- monoclinic Ag₂Ga₂Se₃S in C2, no. 5: DFT-r2SCAN bulk modulus B 52 GPa
- tetragonal Ti₅GaAl₂ in I4/mmm, no. 139: DFT-r2SCAN ρ × λ (worst axis) 24.6 ×10⁻¹⁶ Ω m²
- rhombohedral Mn₂Fe₃V(PO₄)₆ in R3, no. 146: r2SCAN+U V local moment 0.03 Bohr magnetons
- BaRu4Sb12 in Im-3, 99Ru Mössbauer spectrum: DFT-r2SCAN Ru Mössbauer shift δ (w.r.t. Ru metal) -0.53 mm/s, Ru quadrupole interaction eQV_zz 0.36 mm/s, Vzz at the Ru nucleus 4.67 ×10²¹ V/m², asymmetry parameter of the electric field gradient at Ru 0.00